Simulation summary

Q: What does DFT (PBE) give for BiNa3Se3 [P2_13] (at 2 GPa)?
A: The cell volume per atom is 24.2 Å^3/atom.

Q: What does PBEsol+SOC give for TiGe [P4/nmm]?
A: The D(E) averaged from about 0.2 eV below to about 0.2 eV above EF is 0.644 states/eV per atom.

Q: What does GFN1-xTB (tight binding) give for TiN (remark: without LO-TO splitting)?
A: The highest phonon wavenumber at q = 0 (without LO–TO splitting) is 283 cm⁻¹.

Q: What does HSE06@PBE give for Nb2TaRb3O9 [Cm]?
A: The computed smallest valence-to-conduction band gap at the same k-point is 4.488 eV.